- amorphous In-Ga-Zn oxide (In:Ga:Zn = 2:1:1), O atom (bonded to 1 In, 1 Ga and 1 Zn; 2.93 Å from the defect) at an O vacancy holding two H (charge +2; as one H on metal and a hydroxyl; the missing O was bonded to 4 In; nearest metals In at 2.0 Å, In at 2.3 Å, In at 2.4 Å, In at 2.7 Å and In at 3.6 Å): r2SCAN meta-GGA (remark: such values missed their lab check; a learned potential made the glass) ¹⁷O NMR quadrupolar coupling parameter C_Q 2.29 MHz, asymmetry parameter η of the electric field gradient tensor 0.62
- Co at the coincidence interface of Cu(111) with N-terminated TiN(111), substituting on the most compressed Cu site, one solute atom per 0.66 nm², matched at 4:3 surface cells, rotated by 30°, TiN strained by -2.4% and -2.4%: r2SCAN meta-GGA (remark: not checked against measurements; an idealized interface, with no sites tried inside the TiN) segregation energy ΔE_seg from a bulk Cu substitutional site (negative if bound) 0.01 eV
- amorphous SiO2 with a surface Si-CH3 density of 4.1 nm⁻², etch step (*O)3Si(CH3) + H2O(g) → (*O)2Si(CH3)(OH) + *OH (H2O breaking the Si-O back bond), reacting Si initially has nearest neighbors O at 1.62, 1.64 and 1.67 Å and C at 1.85 Å and loses its bond to the one at 1.62 Å, 1.45 nm² cell: transition-state theory on rev-vdW-DF2//r2SCAN+rVV10 (remark: r2SCAN+rVV10 missed its lab check on barriers; may include the release of crowding strain; one patch of a glass that a learned potential made; one site of one small amorphous model) common logarithm of the rate in s⁻¹ per empty site for crossing the barrier from the gas at 1 Torr and 25 °C -15.4, common logarithm of the rate in s⁻¹ per empty site for crossing the barrier from the gas at 1 Torr and 250 °C -7.9, common logarithm of the rate in s⁻¹ per empty site for crossing the barrier from the gas at 1 Torr and 600 °C -3.8, base-10 logarithm of the first-order rate constant in s⁻¹ for reaction of the adsorbed reactant at 25 °C -11.0, base-10 logarithm of the first-order rate constant in s⁻¹ for reaction of the adsorbed reactant at 250 °C -1.6, base-10 logarithm of the first-order rate constant in s⁻¹ for reaction of the adsorbed reactant at 600 °C 3.3
- orthorhombic (Pca2_1) Hf0.5Zr0.5O2(001) ferroelectric capacitor with Ti-terminated TiN(111) electrodes at zero bias, 8 cation planes thick, ordered alloy, rock-salt TiN strained to fit the film, abrupt single-domain model, polarization counted from cubic fluorite, with 1 O removed for each outermost cation at its top interface, polarized toward the top interface: r2SCAN+rVV10 (remark: not checked against measurements; a band edge is near the Fermi level in r2SCAN+rVV10, so carriers may spill into the film) zero-field OOP polarization of the mid-film geometry (ref. cubic fluorite) 47.0 μC cm⁻², electric displacement field (D) at the film midplane 45.3 μC cm⁻²
- Y in place of Zr paired with a vacancy of O at the 180° domain wall on (100) in polar orthorhombic (Pca21) ZrO2, with the tetragonal pattern reversed and the polar layers in register, charge +1, defect at (0, 0, 0) and (-0.25, -0.25, 0.25) of the non-polar parent's cell, 3-fold O site, one defect per 51 Å² of wall: PBEsol on r2SCAN+rVV10 geometries (remark: not checked against measurements; the wall slides freely from some places; the wall is held partway through a step, so it depends on the defects' spacing; uncorrected for its images' field, which can attract the wall) energy of attraction between the defect and the domain wall (negative if they repel) 0.979 eV
- F-loss channel forming ClF4⁻ in DEA to gaseous ClF5: ωB97M-V//ωB97X-D3(BJ) (remark: not checked against measurements) thermodynamic threshold energy at 0 K -3.51 eV
- the gas-phase reaction SiCl(CH3)3 + Si(NH2)(OSiH3)3 → Si(CH3)3(NHSi(OSiH3)3) + HCl, second reactant: a molecular model of an amino group on oxide; surface modeled: silicon oxynitride: r2SCAN-D4//ωB97X-D3(BJ) (remark: not checked against measurements) enthalpy change at 298 K from the separated reactants to the singlet activated complex of step 2 of 2 0.3 kJ/mol
- monoclinic (P21/c) ZrO2 with Al on 12.5% of the cation sites, Si on 6.25% of the cation sites and compensating vacancies on 3.12% of the O sites, stress-free, one quasi-random Zr26Al4Si2O62 cell: r2SCAN+rVV10 Q_Bader(Al), mean 2.59 e, Q_Bader(Zr), mean 2.68 e, Q_Bader(Si), mean 3.30 e, Q_Bader(O), mean -1.40 e